DFT results

ordered K0.5Li0.5IBr3 in P1, triclinic by r2SCAN+rVV10 -> electrons per atom (filled shells, K 3p) 6.0, band centre from the Fermi level (filled shells, K 3p) -13.37 eV, electrons per atom (filled shells, I 5p) 4.5, band centre from the Fermi level (filled shells, I 5p) -3.55 eV, electrons per atom (filled shells, Br 4p) 5.4, band centre from the Fermi level (filled shells, Br 4p) -2.60 eV
GaAgK2F6 in Fm-3m, cubic by DFT (r2SCAN) -> electrons per atom (filled shells, K 3p) 6.0, band centre from the valence band top (filled shells, K 3p) -12.56 eV, electrons per atom (filled shells, Ag 4d) 9.9, band centre from the valence band top (filled shells, Ag 4d) -0.88 eV, electrons per atom (filled shells, Ga 4s) 0.4, band centre from the valence band top (filled shells, Ga 4s) -7.45 eV
Sn2Co2Sc2C in C2/m, monoclinic by DFT (r2SCAN) -> electrons per atom (filled shells, Sc 3d) 1.9, band centre from the Fermi level (filled shells, Sc 3d) -2.42 eV, electrons per atom (filled shells, Co 3d) 7.9, band centre from the Fermi level (filled shells, Co 3d) -2.14 eV, electrons per atom (filled shells, Sn 5s) 1.4, band centre from the Fermi level (filled shells, Sn 5s) -7.99 eV
ZnSnSi2O6 in C2/c by DFT (r2SCAN) -> electrons per atom (filled shells, Si 3p) 0.9, band centre from the valence band top (filled shells, Si 3p) -5.99 eV, electrons per atom (filled shells, O 2p) 5.2, band centre from the valence band top (filled shells, O 2p) -4.23 eV
IrMnZrHf in F-43m, cubic by DFT (r2SCAN) -> electrons per atom (filled shells, Ir 5d) 7.9, band centre from the Fermi level (filled shells, Ir 5d) -4.00 eV
AlNi2Dy2 in Immm, orthorhombic by DFT (r2SCAN) -> electrons per atom (filled shells, Dy 5d) 2.2, band centre from the Fermi level (filled shells, Dy 5d) -2.27 eV, electrons per atom (filled shells, Ni 3d) 8.9, band centre from the Fermi level (filled shells, Ni 3d) -2.03 eV, electrons per atom (filled shells, Al 3p) 2.5, band centre from the Fermi level (filled shells, Al 3p) -2.54 eV
LiSbS2 in R-3, rhombohedral by DFT (r2SCAN) -> electrons per atom (filled shells, Sb 5s) 1.8, band centre from the valence band top (filled shells, Sb 5s) -8.29 eV, electrons per atom (filled shells, Sb 5p) 2.5, electrons per atom (filled shells, S 3p) 4.8, band centre from the valence band top (filled shells, S 3p) -2.30 eV
Al3CuTb3Ge2 in P-62m, hexagonal by DFT (r2SCAN) -> electrons per atom (filled shells, Ge 4s) 1.3, band centre from the Fermi level (filled shells, Ge 4s) -8.95 eV, electrons per atom (filled shells, Ge 4p) 3.0, band centre from the Fermi level (filled shells, Ge 4p) -2.88 eV
Cu7Ag2Au2 in P-1 by DFT (r2SCAN) -> electrons per atom (filled shells, Cu 3d) 9.8, band centre from the Fermi level (filled shells, Cu 3d) -2.69 eV, electrons per atom (filled shells, Ag 4d) 9.9, band centre from the Fermi level (filled shells, Ag 4d) -5.02 eV, electrons per atom (filled shells, Au 5d) 9.8, band centre from the Fermi level (filled shells, Au 5d) -4.89 eV
La4O3N in Pm-3m, cubic by DFT (r2SCAN) -> electrons per atom (filled shells, La 5d) 1.6, band centre from the Fermi level (filled shells, La 5d) -3.14 eV, electrons per atom (filled shells, La 4f) 0.2, band centre from the Fermi level (filled shells, La 4f) -2.87 eV, electrons per atom (filled shells, O 2p) 4.7, band centre from the Fermi level (filled shells, O 2p) -5.23 eV
PmBa2SbO6 in Fm-3m, cubic by DFT (r2SCAN) -> electrons per atom (filled shells, Ba 5p) 5.9, band centre from the valence band top (filled shells, Ba 5p) -10.91 eV, electrons per atom (filled shells, Pm 5d) 1.5, band centre from the valence band top (filled shells, Pm 5d) -2.38 eV, electrons per atom (filled shells, Sb 5s) 0.7, band centre from the valence band top (filled shells, Sb 5s) -7.05 eV
Zn2HoTbAs2O2 in P4mm, tetragonal by DFT (r2SCAN) -> electrons per atom (filled shells, As 4s) 1.7, band centre from the valence band top (filled shells, As 4s) -10.89 eV, electrons per atom (filled shells, As 4p) 4.5, band centre from the valence band top (filled shells, As 4p) -2.77 eV, electrons per atom (filled shells, O 2p) 4.9, band centre from the valence band top (filled shells, O 2p) -4.42 eV